Simulation summary

formula & space group & case & functional & result \\
\hline
Ca$_3$AsCl$_3$ & Pm$\bar{3}$m & temp. 600 K & r²SCAN+rVV10 & lattice thermal conductivity 1.9 W/m-K; lattice thermal conductivity without isotope scattering 1.9 W/m-K; lattice thermal conductivity κ$_L$ for 100 nm grains 1.5 W/m-K; lattice thermal diffusivity (D$_{lat}$) 1.3 mm²/s; C$_V$/V 1.53 MJ/(m³ K); heat-capacity-weighted phonon–phonon linewidth in per cent of frequency 7.9 \\
Rb$_2$AgCl$_3$ & Pnma & - & r²SCAN+rVV10 & ΔE$_f$ -1.75 eV/atom \\